Simulation summary

r²SCAN with HSE06 band edges predicts that the P<sub>N</sub> defect in cubic GaN (in the growth limit that most favours this defect) has a defect formation energy of the +1 charge state for E<sub>F</sub> at the valence band edge of 1.82 eV and a defect formation energy of the 0 charge state for E<sub>F</sub> at the valence band edge of 2.49 eV.